DFT results

Interstitial Fe in HfO2 (space group P42/nmc) was studied in hybrid DFT (HSE06) (remark: a lower state may be missing; this method missed its lab check on levels), where its zero phonon line (hole capture at charge +1) equals 3.52 eV, its relaxation energy (hole capture at charge +1) equals 0.91 eV, its mean phonon energy (hole capture at charge +1) equals 66 meV, its classical barrier to nonradiative capture (hole capture at charge +1) equals 1.86 eV, its emission peak if radiative (hole capture at charge +1) equals 2.60 eV and its emission width at 300 K (hole capture at charge +1) equals 0.62 eV.

Within ωB97M-V//r²SCAN+rVV10, an inhibitor layer of (dimethylamino)trimethylsilane (bound by SiMe3(NMe2) + H* → SiC3H9* + C2H7N) on Si(100)-(2×1):OH,H (one pair per dimer, OH confined to one side of the dimer row) (1.18 nm² cell) (remark: r2SCAN+rVV10 missed its lab check on layers' densities and losses) is found to have a saturation coverage (until sites run out or further molecules gain over 0.5 eV less than the first) of 3.4 molecules per nm².

CoIn3 (space group P42/mnm, No. 136) (r2SCAN structure) was studied in hybrid DFT (HSE06), where its product ρλ of resistivity and mean free path (constant mean free path, along a) equals 45.6 ×10⁻¹⁶ Ω m², its product ρλ of resistivity and mean free path (constant mean free path, along c) equals 43.0 ×10⁻¹⁶ Ω m² and its product ρλ of resistivity and mean free path (constant mean free path, from the conductivity's mean over directions) equals 44.7 ×10⁻¹⁶ Ω m².

Within ωB97M-V/SMD//B3LYP-D4, the aqueous oxidation of the Ge-Si bond of Ge(SiH3)(OH)2-SiH3 (a cluster model of SiGe) by peracetic acid with HF (3 further explicit waters, etchant at 1 mol/L, its parts already together, an alternative to the lowest path found, multistep oxidation) (remark: this method missed its lab check; ωB97M-V's barriers for Ge and SiGe are far above those from measured etch rates) is found to have a Gibbs energy barrier at 25 °C (largest rise from the reactants or any minimum reached first) of 86.4 kJ/mol.

Antisite mixing between the sublattices of Al3Sc (space group Pm-3m, No. 221) (long-range order parameter 0.00, where 1 is ordered and 0 random) was studied in DFT (PBEsol) (remark: the lattice partly rebuilt itself on relaxing; a cell changed shape, which a film might not allow), where its density equals 2.92 g/cm³ and its volume change from the perfect crystal with as many sites (uncertain by 0.5 points or more) equals 5.8 %.

Ca2Pd3Ge (space group R-3m, No. 166) was studied in DFT (r2SCAN) (remark: not checked against measurements), where its electron-phonon coupling constant λ equals 0.193, its transport electron-phonon coupling constant λ_tr (along a) equals 0.189, its transport electron-phonon coupling constant λ_tr (along c) equals 0.214 and its logarithmic average phonon energy ω_log equals 13.4 meV.

NH3 on Ni-terminated δ-Ni2Si(100), indexed with b < a < c was studied in RPBE//rev-vdW-DF2 (remark: the same calculation in rev-vdW-DF2 missed its lab check), where its adsorption energy (negative if bound) equals -0.83 eV.

Within HSE06 on r²SCAN+rVV10 geometries, a freestanding anatase-phase (I41/amd) TiO2 nanosheet with (112) faces and 6 cation layers (with 1 × (O replaced by 2 Cl) on each face per 29 Å² cell) (remark: not checked against measurements; these methods wrongly put other TiO2 phases below rutile) is found to have an energy relative to the bulk rutile (P42/mnm) phase and free HCl and H2O at 0 K of 72.2 meV per cation and an energy of the crystal that it was cut from relative to the bulk rutile (P42/mnm) phase of -91.7 meV per cation.

an extra Ru atom in amorphous W50Si20N30 (relaxed from the largest voids, mean over sites) was studied in DFT (r2SCAN) (remark: not checked against measurements; a learned potential made the glass), where its solution energy (against bulk Ru) equals 0.23 eV.

the aqueous equilibrium [Ni(NH3)3(H2O)3]²⁺ ⇌ [Ni(NH3)3(OH)(H2O)2]⁺ + H⁺ was studied in PBE0-D3(BJ)/SMD//B3LYP-D4 with no outer waters and a literature proton hydration energy (remark: the same calculation in ωB97M-V/SMD missed its lab check; the method's mean absolute error on like measurements is 4.1 log units), where its pKa at 25 °C equals 14.7.

A C atom (in CF2; bonded to 2 F, and to Si and Co of the surface) of reacted CF3 (split into CF2 (on Co and Si) and F (on Si)) on adsorbate-free (111) surface of CoSi2 with Si/Co/Si as its top three atomic layers (coverage 0.91 per nm²) was studied in RPBE ΔSCF on r²SCAN+rVV10 geometries (remark: not checked against measurements; other products may be lower), where its core-level C 1s binding-energy shift (relative to C bonded to 4 H in gaseous CH4, after adding the adsorbate-free surface's work function) equals 0.75 eV.

An In atom (with a share of the trapped electrons; neighbours O at 2.06, 2.24 and 2.29 Å; H at 2.13 Å; nearest metal In at 2.75 Å; 1.7 Å from the defect) at an O vacancy holding one H (charge -1; as H on metal; the missing O was bonded to 3 In; nearest metals In at 1.7 Å, In at 2.1 Å, In at 2.3 Å, Ga at 3.0 Å and Zn at 3.1 Å) in a-In–Ga–Zn–O with cation ratio In:Ga:Zn = 4:2:3 was studied in LAK ΔSCF on r²SCAN geometries (remark: not checked against measurements; a learned potential made the glass; it may ionize in a larger cell; metals trap two of the electrons, and in HSE06 such forms are almost never as stable as charge +1; without the cell's charged background, about 0.2 eV higher per unit of positive charge), where its core-level In 3d binding-energy shift (relative to its element's mean in the defect-free film) equals -0.44 eV.

Within hybrid DFT (HSE06), wurtzite AlN with B on 8.33% of the cation sites and Lu on 8.33% of the cation sites (stress-free, one quasi-random Al40B4Lu4N48 cell, single domain) (remark: the same calculation in r2SCAN+rVV10 missed its lab check) is found to have a piezoelectric constant d33 of 6.8 pm/V, a piezoelectric constant d31 of -2.8 pm/V, a piezoelectric constant d15 of -2.8 pm/V and a piezoelectric constant d33,f of a clamped film (along c) of 4.78 pm/V.

MoO2Cl2 adsorbed on a full inhibitor layer of 2,2,6,6-tetramethyl-3,5-heptanedione (enol) (bound by Hthd + OH* → C11H19O2* + H2O; 1.4 per nm²), less one molecule per cell, on amorphous SiO2 with 4.1 OH/nm² (1.45 nm² cell) was studied in transition-state theory on r²SCAN+rVV10 (remark: not checked against measurements; one patch of a glass that a learned potential made; the slab has a lower form; with estimated vibrations), where its Arrhenius activation energy of molecular desorption (400 °C) equals 0.97 eV, its log10 of the prefactor of molecular desorption in s⁻¹ (400 °C) equals 17.9, its log10 of the rate constant of molecular desorption in s⁻¹ (250 °C) equals 8.5, its log10 of the rate constant of molecular desorption in s⁻¹ (400 °C) equals 10.6 and its log10 of the rate constant of molecular desorption in s⁻¹ (550 °C) equals 11.9.

Within LAK, LuSi (space group Cmcm, No. 63) (r2SCAN structure, axes c < a < b) is found to have a ballistic conductance per area (across the (001) plane) of 0.764 ×10¹⁵ S/m², a ballistic conductance per area (across the (100) plane) of 0.231 ×10¹⁵ S/m², a ballistic conductance per area (across the (010) plane) of 0.304 ×10¹⁵ S/m², a ballistic conductance per area (across the (110) plane) of 0.247 ×10¹⁵ S/m², a ballistic conductance per area (across the (101) plane) of 0.590 ×10¹⁵ S/m² and a ballistic conductance per area (across the (011) plane) of 0.722 ×10¹⁵ S/m².

Within DFT (PBEsol), the (032) twin boundary of C54-type TiSi2 (with a the shortest axis and c the longest) (remark: not checked against measurements) is found to have a grain boundary energy of 1.218 J/m².